DFT results

## CTe2 (carbon ditelluride) in Pnma
MGGAC results
mean electron effective mass: 0.97 electron masses

## AuAgLa2O4 in P-1, -1% uniaxial strain along [010]
r2SCAN results
mean electron effective mass: 0.62 electron masses

## Nb3TeI7 in P3m1, +1.6% uniaxial strain along [11-20], other dimensions held
rev-vdW-DF2 results
mean electron effective mass: 0.85 electron masses

## Ge2H12B2N2 in P21/c
MS-PBEl results
mean electron effective mass: 0.74 electron masses

## ordered BaZr0.75Ti0.25O3 in P4/mmm
r2SCAN results
mean electron effective mass: 0.78 electron masses

## tetragonal SrSnO3 in I4/mcm, at 3 GPa
HSE06 results
mean electron effective mass: 0.30 electron masses

## HfPdPb in F-43m
LDA results
mean electron effective mass: 0.48 electron masses

## BiInNa2I6 in R3, +0.5% biaxial strain in the (0001) plane
mBEEF results
mean electron effective mass: 0.89 electron masses